[PBEsol+DMFT at 600 K, paramagnetic] cubic FeMnO6Sr2 (Fm-3m), double counting: following, kelvin: 600: energy gap from paramagnetic DMFT = 0.0 eV, DMFT long-time local moment along one axis in the paramagnetic state, maximum over sites = 3.7 μB, largest instantaneous local magnetic moment along one axis from DMFT = 3.86 μB